Simulation summary

formula & space group & method & formation energy [eV per atom] & experiment \\
\hline
rhombohedral Sn$_2$ZnSb$_2$ & #166 & r2SCAN+rVV10 & -0.01 & - \\
orthorhombic TaMg$_3$O$_5$ & #51 & r2SCAN & -2.88 & - \\
triclinic LaBaSbO$_5$ & #2 & r2SCAN & -2.65 & - \\
monoclinic NbRuO$_5$ & #13 & r2SCAN+rVV10 & -1.98 & - \\
monoclinic Sn$_2$Sb$_2$O$_{10}$C$_2$ & #12 & r2SCAN+U+rVV10 & -1.48 & - \\
tetragonal MoGaO$_4$ & #109 & r2SCAN+U & -2.03 & - \\
Te2SO3 & P21 & r2SCAN+rVV10 & -0.86 & - \\
Ti4Ta7Mn & P4/mmm & r2SCAN & 0.06 & - \\
tetragonal Cu$_2$AgPO$_4$ & #85 & r2SCAN+rVV10 & -1.29 & - \\
trigonal IrHfBa$_2$O$_6$ & #164 & r2SCAN & -2.71 & - \\
trigonal B$_3$Se & #164 & r2SCAN+rVV10 & -0.01 & - \\
monoclinic CsPO$_3$ & #14 & r2SCAN & -2.44 & CsPO3 (phase not stated): formation enthalpy -296.7 kcal/mol (298 K) \\